Computed values

According to HSE03, an ordered InP₀.₄Sb₀.₆(100) slab (space group Imm2) (4.4 Å thick layer) has an ionization potential of 5.34 eV.
At the optB86b-vdW level, a cubic cadmium fluoride(110) slab (7.5 Å thick layer) shows an ionization potential of 7.50 eV. Measurements on CdF2 (Fm-3m) find an ionisation energy of 11.7 eV (photoemission threshold, Ar-sputtered and annealed surface, UPS).
At the PBE level, the (11-20) surface of rhombohedral LaOF (space group R-3m) (4.0 Å film) shows an ionization potential of 4.96 eV.
At the HSE06@PBE level, a CdHgZnTe₃(010) slab (space group Imm2) (4.6 Å thick layer) shows an ionization potential of 5.67 eV.
According to PBEsol, an ordered Mg₀.₅Cd₀.₅S(112̄0) slab (space group R3m) (4.1 Å thick layer) has an ionization potential of 6.40 eV.
At the PBE level, a nanosheet of indium monosulfide shows an ionization potential of 5.76 eV.
At the HSE06 level, a CuIn₂PS₂(100) slab (space group I4̄m2) (4.0 Å thick layer) shows an ionization potential of 5.71 eV.
According to HSE06, a nanosheet of ordered Bi₂S₁.₅Se₁.₅ has an ionization potential of 5.84 eV.
At the rev-vdW-DF2 level, a nanosheet of SnBiSbTe₄ (space group R3m) (layer count 2) (remark: doubtful) shows an ionization potential of 5.03 eV.
At the WC level, a neutral Ge-on-Zn antisite (GeZn) in a sheet of ZnGeCl₆ (calculated in a cell of 32 atoms) shows an ionization potential of 6.49 eV.
According to PBEsol, an InGa₃As₃Sb(010) slab (space group Cm) (6.2 Å thick layer) has an ionization potential of 4.93 eV.
According to r2SCAN, a nanosheet of BiSc₂SbTe₆ (remark: doubtful) has an ionization potential of 5.37 eV.